Calculated properties

compound  symmetry  theory  remark  Debye velocity v<sub>D</sub> [km/s]  highest acoustic velocity v<sub>max</sub> over all propagation directions [km/s]  slowest speed of sound in any crystal direction [km/s]  polycrystalline acoustic impedance [MRayl]  κ<sub>min</sub> (Cahill, 300 K) [W/m·K]
gallium orthotantalate  I4<sub>1</sub>md  r2SCAN  -  4.06  7.53  2.59  55.1  1.30
BaBi<sub>12</sub>Ir<sub>4</sub>  Im-3  r2SCAN+rVV10  metallic, and in good metals electrons carry most of the heat  2.01  3.71  1.58  41.1  0.42